DFT results

r²SCAN+rVV10 shifted to the HSE06 gap gives Al2Sr2BaP4 in No. 12 a refractive index extrapolated to infinite wavelength of 2.76, a high-frequency dielectric constant ε_∞ of 7.63, a refractive index n (λ = 589 nm) of 3.07, a static electronic birefringence of 0.122, a birefringence (λ = 589 nm) of 0.217 and a direct absorption onset at α = 1 μm⁻¹ of 1.31 eV.
r²SCAN+rVV10 shifted to the HSE06 gap gives C21H21ClO3Sn in R3 a refractive index extrapolated to infinite wavelength of 1.77, a high-frequency dielectric constant ε_∞ of 3.14, a refractive index n (λ = 589 nm) of 1.82, a static electronic birefringence of 0.020, a birefringence (λ = 589 nm) of 0.020 and an Abbe number of 23.